r2SCAN-L predicts that Mg6Se5O (No. 157) (remark: doubtful) has a hole mass (harmonic mean over directions) of 0.695 m_e. DFT-PBEsol gives ordered MgS0.5Se0.5 (No. 166) a lowest optical phonon at the zone centre (negative if imaginary) of 136.1 cm⁻¹, a mean lattice thermal conductivity at 300 K of 5.520 W/(m K), a lattice thermal conductivity along the c axis at 300 K of 5.757 W/(m K) and a mean lattice thermal conductivity at 300 K with a single isotope of each element of 5.683 W/(m K). DFT-PBEsol predicts that W5Ti3 (No. 229) has a volume of 15.5 Å³/atom. DFT-r2SCAN predicts that ZnAg2Au (No. 119) has a formation energy of -0.09 eV/atom. DFT-PBEsol gives ZrMgN2 (No. 166) (ε_biax = -2% in the (0001) plane) an energy relative to the unstrained cell of 15.30 meV/atom and a mean in-plane stress, positive in tension of -10.94 GPa. DFT (LDA) predicts that CsBrCl2 (No. 166) has an elastic Debye temperature of 172.1 K. DFT-r2SCAN gives ordered Zn0.75Cd0.25S0.25Se0.25Te0.5 (No. 8) a volume of 26.1 Å³/atom. DFT-r2SCAN predicts that Fr2SbIBr4 (No. 107) has a volume of 45.3 Å³/atom. DFT-PBEsol gives CoCrTa2 (No. 225) (fixed Ta2CrRu cell) a magnetic moment of 0.27 μB/atom. PET-OMAD-S+D3(BJ) (machine-learned potential) predicts that AlB2N2P (No. 119) has a lowest optical phonon at the zone centre (negative if imaginary) of 289.3 cm⁻¹, a mean lattice thermal conductivity at 300 K of 57.95 W/(m K), a lattice thermal conductivity across the c axis at 300 K of 63.48 W/(m K), a lattice thermal conductivity along the c axis at 300 K of 46.89 W/(m K) and a mean lattice thermal conductivity at 300 K with a single isotope of each element of 59.34 W/(m K). DFT-r2SCAN predicts that ordered LiSn0.5Ge0.5Se1.5S0.5 (No. 8) (ε_biax = +0.8% in the (100) plane) has a lowest optical phonon at the zone centre (negative if imaginary) of 45.23 cm⁻¹, a mean electronic relative permittivity of 7.293 and a long-wavelength refractive index (mean over directions) of 2.700. optB88-vdW predicts that PbGe4 (No. 160) has a calculated band gap of 0.00 eV. PBEsol+U predicts that LuKTe2 (No. 166) (fixed KSmTe2 cell) has a calculated band gap of 1.52 eV. AM05 predicts that Mg2ZnO3 (P4/nmm) (+3% uniaxial strain along [100], other dimensions held) has an energy relative to the unstrained cell of 7.694 meV/atom and a uniaxial stress, positive in tension of 8.140 GPa. DFT-PBEsol predicts that CdZn4Se5 (R3m) (-0.75% biaxial strain in the (0001) plane) (remark: without LO-TO splitting) has a highest zone-center phonon of 240 cm-1. DFT-HSE06 predicts that Zn5CdS4Se2 (No. 156) (under an applied pressure of 1 GPa) has a calculated band gap of 2.55 eV. LDA (VWN) gives AuPtRhMn (No. 47) a calculated band gap of 0.00 eV. DFT-PBEsol predicts that Cd2MgZnS2Se2 (Pm) has a formation energy of -0.81 eV/atom. DFT-HSE06 gives Ba2SrMg (F-43m) a lowest optical phonon at the zone centre (negative if imaginary) of 66.45 cm⁻¹. DD-RSH-CAM predicts that Zr2GeTiO8 (No. 82) (fixed Zr2GeSiO8 cell) has a calculated smallest direct gap of 6.744 eV. DFT-r2SCAN gives AlTaTi2 (No. 225) a formation energy of -0.20 eV/atom. PET-OMat-S (machine-learned potential) predicts that MgCu2SnTe4 (P-42m) (remark: without LO-TO splitting) has a highest zone-center phonon of 268 cm-1. r2SCAN+rVV10 gives Ni2CuPt3Nb6 (No. 12) a calculated band gap of 0.00 eV. MS2 gives RbCsTeF4Br2 (No. 119) a formation energy of -2.01 eV/atom. DFT-r2SCAN predicts that ordered Si0.5Ge0.5 (No. 156) has a formation energy of 0.02 eV/atom. DFT-HSE06 predicts that AgAuCa2 (No. 123) has a formation energy of -0.49 eV/atom. optB88-vdW predicts that Cu3Co4Ti (No. 139) (fixed TiCo4Al3 cell) has a density of states within about 0.2 eV of the Fermi level of 1.055 states/eV per atom, a spin polarisation near the Fermi level of -78.64 % and a largest spin moment on one atom of 0.844 μB. HSE06+BSE gives Y2O2Se (No. 164) a refractive index at 589 nm with excitons of 2.362. DFT-PBEsol gives CrB-type GaSc (remark: without LO-TO splitting) a highest zone-center phonon of 244 cm-1. DFT (LDA) gives rock-salt SnAs (Fm-3m) (at 1 GPa) a volume of 22.5 Å³/atom. MACE-MPA-0 (machine-learned potential) predicts that SnSc2Sb (No. 166) has a volume of 25.4 Å³/atom. r2SCAN+D3(BJ)-ATM gives ScIn2AlN4 (Pmm2) an electron effective mass of 0.19 m_e.